Computed values

| crystal | symmetry | case | theory | remark | result |
|---|---|---|---|---|---|
| TaWN2 | #8 | - | DFT-r2SCAN | - | d_min(Ta–first shell) 1.997 Å; maximum first-shell bond length around tantalum 2.079 Å |
| TaW | P2/m | - | DFT-r2SCAN | - | d_min(Ta–first shell) 2.741 Å; maximum first-shell bond length around tantalum 3.332 Å |
| ordered Ta0.6Nb0.4C | #12 | - | DFT-PBEsol | - | d_min(Ta–first shell) 2.208 Å; maximum first-shell bond length around tantalum 2.226 Å |
| TiTaSi4 | P21/m | - | DFT (LDA) | - | d_min(Ta–first shell) 2.600 Å; maximum first-shell bond length around tantalum 2.810 Å |
| ordered Ta0.5Nb0.5Co2 | #187 | (0001) in-plane biaxial strain of +2.4% | DFT-PBEsol | doubtful | d_min(Ta–first shell) 2.707 Å |
| TaNb3AsP3 | #8 | - | DFT-PBEsol | - | d_min(Ta–first shell) 2.503 Å; maximum first-shell bond length around tantalum 2.594 Å |
| TaVS5 | #6 | - | DFT-PBE | - | d_min(Ta–first shell) 2.388 Å; maximum first-shell bond length around tantalum 2.552 Å |
| AlTaO4 | C2/m | - | DFT-PBEsol | - | d_min(Ta–first shell) 1.814 Å; maximum first-shell bond length around tantalum 2.257 Å |
| InTaCl8 | #3 | - | PBE+D3(BJ) | - | d_min(Ta–first shell) 2.263 Å; maximum first-shell bond length around tantalum 2.579 Å |
| CrTaTe4 | #10 | - | rev-vdW-DF2 | - | d_min(Ta–first shell) 2.772 Å; maximum first-shell bond length around tantalum 2.801 Å |
| ordered Ta0.75Nb0.25C | #12 | - | DFT-r2SCAN | - | d_min(Ta–first shell) 2.225 Å; maximum first-shell bond length around tantalum 2.235 Å |
| HfTa2Nb3C6 | #8 | - | DFT-PBEsol | - | d_min(Ta–first shell) 2.211 Å; maximum first-shell bond length around tantalum 2.234 Å |
| LaYTa2O8 | #3 | - | DFT-PBEsol | - | d_min(Ta–first shell) 1.873 Å; maximum first-shell bond length around tantalum 2.204 Å |
| TaW2Mo2 | #8 | - | DFT-PBEsol | - | d_min(Ta–first shell) 2.750 Å; maximum first-shell bond length around tantalum 2.771 Å |